Calculated properties

LDA predicts that Al$_8$Cu$_3$Pt$_2$Co$_3$ (Pmm2, #25) (remark: doubtful: the smearing may have much effect on the result) has a total magnetic moment per atom of 0.02 μB/atom.
PBE+D3(BJ) gives MoSSe (Cm, #8) (-1.2% biaxial strain in the (100) plane) a d$_{max}$ from Mo to its first coordination shell of 2.523 Å and an out-of-plane strain normal to (100) of 0.473 %.